Relaxed structures from a DFT study of these cases:
- bulk polar (Pca21) HfO2; stress-free
- bulk bcc W; stress-free
- a shorted capacitor of polar (Pca21) HfO2 (001) between W(110) electrodes; 8 cation planes thick, bcc W strained to fit the film, abrupt single-domain model

They can include metastable forms, forms that only their symmetry keeps from distorting, and reference structures, such as a clean host or a free molecule. Many lattices were held, and may come from another functional. Learned potentials proposed many of the starting structures, and made any amorphous part.

A periodic stack of film and electrode (48 Hf, 99 O and 55 W atoms), relaxed in r2SCAN+rVV10 with its third lattice vector free:
202
Lattice="5.2214 0 0 0 15.0354 0 0.5934 -2.0276 31.8657" pbc="T T T"
Hf 5.066 4.973 0.048
O 0.769 1.584 0.556
O 3.352 5.946 0.636
O 3.349 10.967 0.65
O 0.756 11.577 0.724
O 3.421 0.946 0.762
O 0.813 6.562 0.778
O 1.415 3.932 1.08
O 3.975 8.53 1.124
O 1.373 9.021 1.142
O 4.01 3.561 1.179
O 3.971 13.533 1.156
O 1.365 14.042 1.155
Hf 0.17 2.541 2.42
Hf 2.754 4.945 2.44
Hf 2.772 9.961 2.43
Hf 2.786 -0.125 2.477
Hf 0.167 7.628 2.461
Hf 0.167 12.609 2.454
O 1.924 1.6 3.114
O 4.513 5.91 3.119
O 4.528 10.915 3.149
O 4.542 0.879 3.166
O 1.907 6.621 3.186
O 1.924 11.641 3.165
O 1.198 3.945 3.642
O 3.815 3.561 3.674
O 3.824 8.576 3.686
O 1.224 8.986 3.694
O 3.844 13.564 3.71
O 1.229 13.982 3.704
Hf 2.439 2.589 4.948
Hf 5.043 4.925 4.945
Hf 5.052 -0.097 4.986
Hf 2.433 7.613 4.977
Hf 5.041 9.936 4.973
Hf 2.435 12.61 4.987
O 3.286 0.88 5.636
O 0.683 1.621 5.633
O 3.296 5.9 5.637
O 0.676 6.633 5.648
O 3.293 10.905 5.663
O 0.676 11.642 5.655
O 3.99 3.551 6.198
O 1.381 3.97 6.186
O 3.987 8.562 6.226
O 1.373 8.982 6.227
O 3.986 13.571 6.228
O 1.376 13.987 6.225
Hf 2.78 -0.089 7.487
Hf 0.17 2.599 7.468
Hf 2.78 4.927 7.47
Hf 0.172 7.606 7.491
Hf 2.783 9.926 7.498
Hf 0.167 12.611 7.495
O 4.544 0.881 8.139
O 1.929 1.629 8.14
O 4.538 5.892 8.145
O 1.93 6.64 8.156
O 4.535 10.901 8.176
O 1.931 11.644 8.157
O 3.841 3.552 8.72
O 1.228 3.973 8.717
O 3.841 13.574 8.737
O 1.232 13.988 8.735
O 3.843 8.556 8.756
O 1.232 8.98 8.755
Hf 5.049 -0.089 9.991
Hf 2.435 2.602 9.983
Hf 5.045 4.93 9.99
Hf 2.424 7.613 10.019
Hf 5.039 9.92 10.021
Hf 2.441 12.609 9.999
O 3.28 0.878 10.643
O 0.673 1.632 10.646
O 3.273 5.885 10.64
O 0.664 6.648 10.67
O 3.29 10.899 10.696
O 0.673 11.646 10.657
O 3.979 3.552 11.24
O 1.37 3.972 11.234
O 3.987 13.573 11.242
O 1.376 13.986 11.242
O 3.975 8.551 11.289
O 1.363 8.987 11.29
Hf 2.781 -0.089 12.491
Hf 5.387 2.602 12.49
Hf 2.77 4.946 12.495
Hf 5.388 12.599 12.494
Hf 5.398 7.612 12.553
Hf 2.793 9.916 12.554
O 4.558 0.861 13.128
O 1.936 1.638 13.146
O 4.551 5.867 13.121
O 1.954 6.679 13.155
O 4.553 10.891 13.205
O 1.932 11.647 13.163
O 1.225 3.987 13.745
O 3.843 13.564 13.749
O 1.237 13.975 13.748
O 3.841 3.55 13.762
O 3.856 8.542 13.833
O 1.246 9.006 13.832
Hf 5.046 -0.128 14.972
Hf 2.403 2.641 14.981
Hf 5.008 4.95 15.008
Hf 2.434 12.585 15.013
Hf 2.387 7.638 15.085
Hf 5.026 9.918 15.084
O 3.293 0.891 15.598
O 0.649 1.645 15.615
O 3.234 5.889 15.605
O 0.604 6.699 15.553
O 3.248 10.843 15.654
O 0.676 11.634 15.738
O 3.887 3.59 16.314
O 1.294 3.991 16.254
O 3.924 13.54 16.26
O 1.335 13.986 16.266
O 3.93 8.534 16.402
O 1.288 9.001 16.437
Hf 2.809 -0.002 17.421
Hf 5.345 2.585 17.453
Hf 2.725 4.97 17.501
Hf 5.432 12.652 17.548
Hf 5.363 7.566 17.587
Hf 2.835 9.845 17.633
O 2.014 6.799 17.911
O 4.665 5.673 17.962
O 1.118 0.984 18.077
O 3.546 1.761 18.139
O 3.969 11.399 18.15
O 4.523 -0.696 18.515
O 1.355 11.114 18.456
O 1.35 3.748 18.729
O 1.841 13.699 18.84
W 0.686 0.251 19.991
W 4.777 5.699 20.039
W 2.057 7.118 20.001
W 3.223 1.668 20.213
W 4.361 8.428 20.185
W 1.494 9.744 20.18
W 4.013 11.147 20.235
W 3.554 -1.209 20.259
W 1.232 12.365 20.299
W 5.471 2.932 20.433
W 2.576 4.322 20.358
W 2.111 -0.487 22.367
W 4.49 0.857 22.406
W 1.643 2.219 22.447
W 1.14 5.038 22.406
W 3.509 6.371 22.39
W 0.659 7.696 22.353
W 3.017 9.063 22.389
W 5.409 10.418 22.426
W 2.577 11.792 22.418
W 4.974 13.193 22.392
W 4.012 3.642 22.457
W 3.522 -1.178 24.622
W 0.683 0.185 24.633
W 3.073 1.549 24.629
W 5.444 2.931 24.639
W 2.561 4.306 24.647
W 4.934 5.674 24.633
W 2.093 7.032 24.609
W 4.471 8.389 24.613
W 1.621 9.743 24.601
W 3.998 11.119 24.616
W 1.154 12.502 24.609
W 2.103 -0.487 26.849
W 1.62 2.212 26.846
W 3.993 3.596 26.848
W 3.036 9.055 26.817
W 5.44 10.442 26.799
W 2.579 11.793 26.803
W 4.939 13.177 26.839
W 4.478 0.839 26.871
W 1.16 5.005 26.878
W 3.52 6.346 26.861
W 0.663 7.709 26.869
W 2.663 4.24 28.921
W 3.967 11.027 28.905
W 1.216 12.524 28.908
W 5.479 2.93 28.978
W 4.438 8.47 28.973
W 3.535 -1.269 29.109
W 0.591 0.039 29.114
W 3.006 1.412 29.077
W 4.937 5.569 29.142
W 2.087 7.132 29.085
W 1.554 9.744 29.086
O 1.919 2.868 30.337
O 4.711 1.634 30.471
O 3.91 7.08 30.468
O 1.264 11.319 30.613
O 3.843 12.196 30.635
O 1.167 6.263 30.707
Hf 3.001 5.577 31.786
Hf 5.623 7.945 31.81
Hf 2.979 10.602 31.796
Hf 5.601 12.891 31.764
Hf 3.125 0.479 31.851

A periodic stack of film and electrode (48 Hf, 99 O and 55 W atoms), relaxed in r2SCAN+rVV10 with its third lattice vector free:
202
Lattice="5.2214 0 0 0 15.0354 0 -0.465 -5.7291 31.9571" pbc="T T T"
Hf 5.02 4.863 0.043
O 3.375 10.955 0.536
O 0.764 11.62 0.493
O 3.32 0.881 0.568
O 0.735 1.542 0.721
O 0.753 6.576 0.677
O 3.331 5.927 0.803
O 1.414 8.966 1.053
O 3.991 13.561 1.128
O 1.392 13.942 1.143
O 3.953 3.491 1.223
O 4.034 8.579 1.155
O 1.372 3.958 1.268
Hf 2.775 -0.083 2.407
Hf 0.177 7.56 2.434
Hf 2.793 9.934 2.388
Hf 0.187 12.595 2.391
Hf 0.177 2.563 2.502
Hf 2.778 4.897 2.544
O 4.524 0.858 3.126
O 4.54 10.895 3.067
O 1.926 11.624 3.078
O 1.933 1.596 3.171
O 4.549 5.882 3.188
O 1.919 6.613 3.173
O 1.228 8.972 3.634
O 3.852 3.524 3.749
O 3.826 8.563 3.667
O 3.835 13.556 3.654
O 1.219 13.966 3.661
O 1.231 3.939 3.759
Hf 5.051 9.924 4.926
Hf 2.438 12.609 4.931
Hf 5.047 -0.117 4.951
Hf 2.437 2.571 5.01
Hf 5.053 4.91 5.016
Hf 2.443 7.605 4.961
O 3.299 0.858 5.648
O 0.67 1.601 5.647
O 3.296 10.898 5.599
O 0.682 11.636 5.604
O 3.284 5.885 5.652
O 0.687 6.631 5.653
O 1.382 -1.06 6.199
O 3.997 8.561 6.196
O 1.378 8.982 6.186
O 3.988 13.551 6.198
O 3.983 3.537 6.251
O 1.375 3.949 6.253
Hf 2.787 -0.11 7.481
Hf 0.17 2.575 7.503
Hf 2.781 4.913 7.502
Hf 0.172 7.605 7.475
Hf 2.786 9.934 7.458
Hf 0.179 12.609 7.466
O 1.94 1.613 8.145
O 4.547 5.883 8.146
O 1.932 6.637 8.145
O 4.546 10.896 8.125
O 1.936 11.645 8.133
O 4.541 0.858 8.157
O 3.851 -1.482 8.731
O 1.236 -1.054 8.736
O 3.843 8.56 8.718
O 1.236 8.982 8.714
O 3.845 3.539 8.751
O 1.235 3.955 8.75
Hf 5.045 -0.109 10.005
Hf 2.435 2.579 10.006
Hf 5.045 4.91 9.999
Hf 2.438 7.606 9.982
Hf 5.049 9.936 9.981
Hf 2.436 12.617 9.999
O 0.661 1.626 10.639
O 3.277 5.878 10.645
O 0.668 6.644 10.634
O 3.279 10.888 10.632
O 0.671 11.656 10.648
O 3.279 0.851 10.654
O 3.981 8.558 11.236
O 1.374 8.981 11.232
O 3.981 -1.484 11.263
O 1.372 -1.045 11.276
O 3.98 3.535 11.256
O 1.366 3.961 11.255
Hf 2.802 -0.094 12.525
Hf 0.174 2.576 12.509
Hf 2.785 4.904 12.499
Hf 0.17 7.6 12.478
Hf 2.786 9.935 12.493
Hf 0.19 12.615 12.523
O 4.589 0.82 13.12
O 1.972 1.662 13.104
O 4.553 5.869 13.128
O 1.935 6.643 13.118
O 4.582 10.856 13.106
O 1.973 11.681 13.134
O 1.249 8.974 13.742
O 3.884 -1.496 13.794
O 1.274 -1.027 13.831
O 3.851 3.525 13.767
O 1.238 3.979 13.771
O 3.856 8.534 13.764
Hf 2.44 -2.403 15.036
Hf -0.177 -0.092 15.036
Hf 2.397 2.624 15.003
Hf -0.206 4.922 15.002
Hf 2.415 7.549 14.978
Hf -0.18 9.897 14.969
O 3.234 0.849 15.507
O 0.634 1.672 15.511
O 0.657 11.671 15.548
O 3.213 5.81 15.578
O 0.62 6.643 15.622
O 3.29 10.866 15.551
O 3.925 -1.407 16.328
O 3.94 3.504 16.308
O 1.272 4.024 16.328
O 3.914 8.578 16.322
O 1.351 8.881 16.263
O 1.325 -1.1 16.468
Hf 2.781 0.06 17.449
Hf 0.045 -2.544 17.458
Hf 0.178 2.601 17.49
Hf 2.814 4.761 17.545
Hf 0.115 7.649 17.502
Hf 2.708 9.92 17.466
O 4.739 0.713 17.818
O 2.115 1.947 17.78
O 0.814 10.667 17.909
O 3.363 11.773 17.948
O 4.145 6.15 17.984
O 1.508 6.262 18.349
W 4.897 0.701 19.894
W 2.14 2.174 19.886
W 0.76 10.314 19.915
W 3.221 -3.268 19.96
W 4.075 6.239 20.043
W 1.36 7.628 20.044
W 4.451 3.505 20.078
W 1.558 4.87 20.062
W 3.679 8.973 20.07
W 0.289 -1.933 20.236
W 2.604 -0.592 20.216
W 0.722 2.804 22.22
W 3.084 4.182 22.239
W 0.258 5.568 22.243
W 2.636 6.921 22.249
W -0.181 8.302 22.234
W 2.186 9.679 22.225
W 1.705 -2.678 22.294
W 4.068 -1.262 22.297
W 1.213 0.143 22.283
W 3.581 1.474 22.255
W 4.561 11.016 22.272
W 3.589 8.969 24.443
W 3.145 -3.338 24.469
W 0.294 -1.957 24.486
W 2.651 -0.586 24.496
W -0.214 0.787 24.479
W 2.161 2.163 24.468
W 4.535 3.522 24.462
W 1.677 4.876 24.455
W 4.056 6.253 24.462
W 1.208 7.614 24.45
W 0.747 10.329 24.472
W 4.563 -4.014 26.686
W 1.734 -2.661 26.684
W 4.079 -1.286 26.716
W 1.251 0.097 26.686
W 3.591 1.473 26.718
W 0.718 2.853 26.693
W 3.083 4.22 26.679
W 0.235 5.556 26.686
W 2.634 6.916 26.659
W -0.218 8.291 26.697
W 2.182 9.66 26.668
W 0.378 -2.03 28.774
W -0.118 0.715 28.794
W 1.148 7.561 28.821
W 3.569 8.972 28.762
W 0.879 -4.722 28.949
W 2.158 2.242 28.86
W 4.451 3.627 28.909
W 1.615 5.003 28.883
W 3.106 -3.387 28.959
W 2.773 -0.64 28.999
W 3.953 6.22 28.952
O 4.334 -4.671 30.143
O 1.479 0.801 30.177
O 0.864 3.543 30.297
O 4.011 0.265 30.382
O 3.606 7.723 30.524
O 3.058 -2.026 30.612
O 3.397 2.819 30.575
O 0.965 8.518 30.596
O 0.459 -2.025 30.768
Hf 4.595 4.2 31.833
Hf 2.031 6.934 31.792
Hf 1.912 -3.104 31.94
Hf 2.056 1.804 31.937
Hf 4.619 9.195 31.898
